Simulation summary

Within HISS, the (101) face of Mg4HfAg5 [P4/mmm, no. 123] (12.5-Å-thick slab) is found to have a calculated electronic band gap of 0.00 eV.